MgAlAsSe in #160, temperature: 300, mass of: Mg, mass: 54.9
functional: Boltzmann equation in PET-MAD, on a structure that the potential relaxed and DFT didn't, with Mg's mass set to 54.9
direction-averaged lattice thermal conductivity κ_lat at 300 K from the phonon BTE with a machine learning potential and one element's atomic mass altered: 15.22 W m⁻¹ K⁻¹
maximum directional κ_lat at T = 300 K from the phonon BTE with an ML potential and an artificial mass for one element: 18.42 W m⁻¹ K⁻¹
Boltzmann-transport lattice thermal conductivity κ_l along the poorest-conducting direction at 300 K from a machine-learned force field after mass substitution on one element: 8.83 W m⁻¹ K⁻¹
κ_L,max/κ_L,min at 300 K with the mass of one element altered (MLIP, BTE): 2.09
MLIP-BTE mean phonon thermal conductivity κ_ph at 300 K with no isotopic disorder and the atomic mass of one element replaced: 15.78 W m⁻¹ K⁻¹
phonon ⟨Γ/ω⟩ at 300 K (MLIP, BTE, modified mass for one element): 0.61 %

HfSnO4 in Cmmm, temperature: 300, grain: 20, mass of: Sn, mass: 178.5
functional: Boltzmann equation in PET-MAD, on a structure that the potential relaxed and DFT didn't, with Sn's mass set to 178.5
direction-averaged lattice thermal conductivity κ_lat at 300 K from the phonon BTE with a machine learning potential and one element's atomic mass altered: 32.51 W m⁻¹ K⁻¹
maximum directional κ_lat at T = 300 K from the phonon BTE with an ML potential and an artificial mass for one element: 43.72 W m⁻¹ K⁻¹
Boltzmann-transport lattice thermal conductivity κ_l along the poorest-conducting direction at 300 K from a machine-learned force field after mass substitution on one element: 26.67 W m⁻¹ K⁻¹
κ_L,max/κ_L,min at 300 K with the mass of one element altered (MLIP, BTE): 1.64
MLIP-BTE mean phonon thermal conductivity κ_ph at 300 K with no isotopic disorder and the atomic mass of one element replaced: 33.51 W m⁻¹ K⁻¹
phonon ⟨Γ/ω⟩ at 300 K (MLIP, BTE, modified mass for one element): 1.04 %

CaSi2B2O8 in #147, temperature: 300, mass of: Si, mass: 72.6
functional: Boltzmann equation in PET-MAD, on a structure that the potential relaxed and DFT didn't, with Si's mass set to 72.6
direction-averaged lattice thermal conductivity κ_lat at 300 K from the phonon BTE with a machine learning potential and one element's atomic mass altered: 13.00 W m⁻¹ K⁻¹
maximum directional κ_lat at T = 300 K from the phonon BTE with an ML potential and an artificial mass for one element: 15.68 W m⁻¹ K⁻¹
Boltzmann-transport lattice thermal conductivity κ_l along the poorest-conducting direction at 300 K from a machine-learned force field after mass substitution on one element: 7.63 W m⁻¹ K⁻¹
κ_L,max/κ_L,min at 300 K with the mass of one element altered (MLIP, BTE): 2.06
MLIP-BTE mean phonon thermal conductivity κ_ph at 300 K with no isotopic disorder and the atomic mass of one element replaced: 13.18 W m⁻¹ K⁻¹
phonon ⟨Γ/ω⟩ at 300 K (MLIP, BTE, modified mass for one element): 0.96 %

HfSn2O6 in #58, temperature: 300, grain: 20, mass of: Sn, mass: 178.5
functional: Boltzmann equation in PET-MAD, on a structure that the potential relaxed and DFT didn't, with Sn's mass set to 178.5
direction-averaged lattice thermal conductivity κ_lat at 300 K from the phonon BTE with a machine learning potential and one element's atomic mass altered: 29.62 W m⁻¹ K⁻¹
maximum directional κ_lat at T = 300 K from the phonon BTE with an ML potential and an artificial mass for one element: 40.37 W m⁻¹ K⁻¹
Boltzmann-transport lattice thermal conductivity κ_l along the poorest-conducting direction at 300 K from a machine-learned force field after mass substitution on one element: 21.76 W m⁻¹ K⁻¹
κ_L,max/κ_L,min at 300 K with the mass of one element altered (MLIP, BTE): 1.86
MLIP-BTE mean phonon thermal conductivity κ_ph at 300 K with no isotopic disorder and the atomic mass of one element replaced: 30.88 W m⁻¹ K⁻¹
phonon ⟨Γ/ω⟩ at 300 K (MLIP, BTE, modified mass for one element): 0.94 %

CaLu2O4 in #227, temperature: 300, mass of: Ca, mass: 112.0
functional: Boltzmann equation in PET-MAD, on a structure that the potential relaxed and DFT didn't, with Ca's mass set to 112
direction-averaged lattice thermal conductivity κ_lat at 300 K from the phonon BTE with a machine learning potential and one element's atomic mass altered: 12.31 W m⁻¹ K⁻¹
maximum directional κ_lat at T = 300 K from the phonon BTE with an ML potential and an artificial mass for one element: 12.31 W m⁻¹ K⁻¹
Boltzmann-transport lattice thermal conductivity κ_l along the poorest-conducting direction at 300 K from a machine-learned force field after mass substitution on one element: 12.31 W m⁻¹ K⁻¹
κ_L,max/κ_L,min at 300 K with the mass of one element altered (MLIP, BTE): 1.00
MLIP-BTE mean phonon thermal conductivity κ_ph at 300 K with no isotopic disorder and the atomic mass of one element replaced: 12.42 W m⁻¹ K⁻¹
phonon ⟨Γ/ω⟩ at 300 K (MLIP, BTE, modified mass for one element): 1.74 %

CuPtO2 in Pmna, temperature: 300, mass of: Pt, mass: 106.4
functional: Boltzmann equation in PET-OMat, on a structure that the potential relaxed and DFT didn't, with Pt's mass set to 106.4
remark: without scattering by spins
direction-averaged lattice thermal conductivity κ_lat at 300 K from the phonon BTE with a machine learning potential and one element's atomic mass altered: 24.69 W m⁻¹ K⁻¹
maximum directional κ_lat at T = 300 K from the phonon BTE with an ML potential and an artificial mass for one element: 28.42 W m⁻¹ K⁻¹
Boltzmann-transport lattice thermal conductivity κ_l along the poorest-conducting direction at 300 K from a machine-learned force field after mass substitution on one element: 20.69 W m⁻¹ K⁻¹
κ_L,max/κ_L,min at 300 K with the mass of one element altered (MLIP, BTE): 1.37
MLIP-BTE mean phonon thermal conductivity κ_ph at 300 K with no isotopic disorder and the atomic mass of one element replaced: 25.02 W m⁻¹ K⁻¹
phonon BTE thermal conductivity in the a direction at 300 K from an ML potential with a modified mass for one atomic species: 28.42 W m⁻¹ K⁻¹

GaAl4N5 in #160, temperature: 300, grain: 20, mass of: Ga, mass: 27.0
functional: Boltzmann equation in PET-MAD, on a structure that the potential relaxed and DFT didn't, with Ga's mass set to 27
direction-averaged lattice thermal conductivity κ_lat at 300 K from the phonon BTE with a machine learning potential and one element's atomic mass altered: 225.20 W m⁻¹ K⁻¹
maximum directional κ_lat at T = 300 K from the phonon BTE with an ML potential and an artificial mass for one element: 241.52 W m⁻¹ K⁻¹
Boltzmann-transport lattice thermal conductivity κ_l along the poorest-conducting direction at 300 K from a machine-learned force field after mass substitution on one element: 192.56 W m⁻¹ K⁻¹
κ_L,max/κ_L,min at 300 K with the mass of one element altered (MLIP, BTE): 1.25
MLIP-BTE mean phonon thermal conductivity κ_ph at 300 K with no isotopic disorder and the atomic mass of one element replaced: 229.03 W m⁻¹ K⁻¹
phonon ⟨Γ/ω⟩ at 300 K (MLIP, BTE, modified mass for one element): 0.19 %

AlSbO4 in #109, temperature: 300, mass of: Sb, mass: 92.9
functional: Boltzmann equation in PET-MAD, on a structure that the potential relaxed and DFT didn't, with Sb's mass set to 92.9
direction-averaged lattice thermal conductivity κ_lat at 300 K from the phonon BTE with a machine learning potential and one element's atomic mass altered: 28.43 W m⁻¹ K⁻¹
maximum directional κ_lat at T = 300 K from the phonon BTE with an ML potential and an artificial mass for one element: 33.19 W m⁻¹ K⁻¹
Boltzmann-transport lattice thermal conductivity κ_l along the poorest-conducting direction at 300 K from a machine-learned force field after mass substitution on one element: 26.05 W m⁻¹ K⁻¹
κ_L,max/κ_L,min at 300 K with the mass of one element altered (MLIP, BTE): 1.27
MLIP-BTE mean phonon thermal conductivity κ_ph at 300 K with no isotopic disorder and the atomic mass of one element replaced: 28.62 W m⁻¹ K⁻¹
phonon ⟨Γ/ω⟩ at 300 K (MLIP, BTE, modified mass for one element): 0.73 %

Na2MoO4 in Fd-3m, temperature: 300, mass of: Na, mass: 107.9
functional: Boltzmann equation in PET-MAD, on a structure that the potential relaxed and DFT didn't, with Na's mass set to 107.9
direction-averaged lattice thermal conductivity κ_lat at 300 K from the phonon BTE with a machine learning potential and one element's atomic mass altered: 2.54 W m⁻¹ K⁻¹
maximum directional κ_lat at T = 300 K from the phonon BTE with an ML potential and an artificial mass for one element: 2.54 W m⁻¹ K⁻¹
Boltzmann-transport lattice thermal conductivity κ_l along the poorest-conducting direction at 300 K from a machine-learned force field after mass substitution on one element: 2.54 W m⁻¹ K⁻¹
κ_L,max/κ_L,min at 300 K with the mass of one element altered (MLIP, BTE): 1.00
MLIP-BTE mean phonon thermal conductivity κ_ph at 300 K with no isotopic disorder and the atomic mass of one element replaced: 2.71 W m⁻¹ K⁻¹
phonon ⟨Γ/ω⟩ at 300 K (MLIP, BTE, modified mass for one element): 4.14 %

Y2O2Te in #139, temperature: 300, grain: 20, mass of: O, mass: 32.0
functional: Boltzmann equation in PET-MAD, on a structure that the potential relaxed and DFT didn't, with O's mass set to 32
direction-averaged lattice thermal conductivity κ_lat at 300 K from the phonon BTE with a machine learning potential and one element's atomic mass altered: 11.57 W m⁻¹ K⁻¹
maximum directional κ_lat at T = 300 K from the phonon BTE with an ML potential and an artificial mass for one element: 14.89 W m⁻¹ K⁻¹
Boltzmann-transport lattice thermal conductivity κ_l along the poorest-conducting direction at 300 K from a machine-learned force field after mass substitution on one element: 4.93 W m⁻¹ K⁻¹
κ_L,max/κ_L,min at 300 K with the mass of one element altered (MLIP, BTE): 3.02
MLIP-BTE mean phonon thermal conductivity κ_ph at 300 K with no isotopic disorder and the atomic mass of one element replaced: 11.76 W m⁻¹ K⁻¹
phonon ⟨Γ/ω⟩ at 300 K (MLIP, BTE, modified mass for one element): 0.98 %

PtHfO4 in #65, temperature: 300, mass of: Pt, mass: 28.0
functional: Boltzmann equation in PET-MAD, on a structure that the potential relaxed and DFT didn't, with Pt's mass set to 28
direction-averaged lattice thermal conductivity κ_lat at 300 K from the phonon BTE with a machine learning potential and one element's atomic mass altered: 38.60 W m⁻¹ K⁻¹
maximum directional κ_lat at T = 300 K from the phonon BTE with an ML potential and an artificial mass for one element: 59.99 W m⁻¹ K⁻¹
Boltzmann-transport lattice thermal conductivity κ_l along the poorest-conducting direction at 300 K from a machine-learned force field after mass substitution on one element: 22.33 W m⁻¹ K⁻¹
κ_L,max/κ_L,min at 300 K with the mass of one element altered (MLIP, BTE): 2.69
MLIP-BTE mean phonon thermal conductivity κ_ph at 300 K with no isotopic disorder and the atomic mass of one element replaced: 38.99 W m⁻¹ K⁻¹
phonon ⟨Γ/ω⟩ at 300 K (MLIP, BTE, modified mass for one element): 0.92 %

BiCuO2 in P21/m, temperature: 300, mass of: Bi, mass: 75.0
functional: Boltzmann equation in PET-MAD, on a structure that the potential relaxed and DFT didn't, with Bi's mass set to 75
direction-averaged lattice thermal conductivity κ_lat at 300 K from the phonon BTE with a machine learning potential and one element's atomic mass altered: 5.08 W m⁻¹ K⁻¹
maximum directional κ_lat at T = 300 K from the phonon BTE with an ML potential and an artificial mass for one element: 6.29 W m⁻¹ K⁻¹
Boltzmann-transport lattice thermal conductivity κ_l along the poorest-conducting direction at 300 K from a machine-learned force field after mass substitution on one element: 3.25 W m⁻¹ K⁻¹
κ_L,max/κ_L,min at 300 K with the mass of one element altered (MLIP, BTE): 1.93
MLIP-BTE mean phonon thermal conductivity κ_ph at 300 K with no isotopic disorder and the atomic mass of one element replaced: 5.10 W m⁻¹ K⁻¹
phonon ⟨Γ/ω⟩ at 300 K (MLIP, BTE, modified mass for one element): 3.81 %

Sr2Al2TiGeB2O12 in #147, temperature: 300, mass of: Ti, mass: 178.5
functional: Boltzmann equation in PET-MAD, on a structure that the potential relaxed and DFT didn't, with Ti's mass set to 178.5
direction-averaged lattice thermal conductivity κ_lat at 300 K from the phonon BTE with a machine learning potential and one element's atomic mass altered: 4.06 W m⁻¹ K⁻¹
maximum directional κ_lat at T = 300 K from the phonon BTE with an ML potential and an artificial mass for one element: 5.24 W m⁻¹ K⁻¹
Boltzmann-transport lattice thermal conductivity κ_l along the poorest-conducting direction at 300 K from a machine-learned force field after mass substitution on one element: 1.68 W m⁻¹ K⁻¹
κ_L,max/κ_L,min at 300 K with the mass of one element altered (MLIP, BTE): 3.11
MLIP-BTE mean phonon thermal conductivity κ_ph at 300 K with no isotopic disorder and the atomic mass of one element replaced: 4.10 W m⁻¹ K⁻¹
phonon ⟨Γ/ω⟩ at 300 K (MLIP, BTE, modified mass for one element): 2.11 %

NdRhTe in #216, temperature: 300, mass of: Rh, mass: 192.2
functional: Boltzmann equation in PET-OMat, on a structure that the potential relaxed and DFT didn't, with Rh's mass set to 192.2
direction-averaged lattice thermal conductivity κ_lat at 300 K from the phonon BTE with a machine learning potential and one element's atomic mass altered: 1.70 W m⁻¹ K⁻¹
maximum directional κ_lat at T = 300 K from the phonon BTE with an ML potential and an artificial mass for one element: 1.70 W m⁻¹ K⁻¹
Boltzmann-transport lattice thermal conductivity κ_l along the poorest-conducting direction at 300 K from a machine-learned force field after mass substitution on one element: 1.70 W m⁻¹ K⁻¹
κ_L,max/κ_L,min at 300 K with the mass of one element altered (MLIP, BTE): 1.00
MLIP-BTE mean phonon thermal conductivity κ_ph at 300 K with no isotopic disorder and the atomic mass of one element replaced: 1.73 W m⁻¹ K⁻¹
phonon ⟨Γ/ω⟩ at 300 K (MLIP, BTE, modified mass for one element): 2.97 %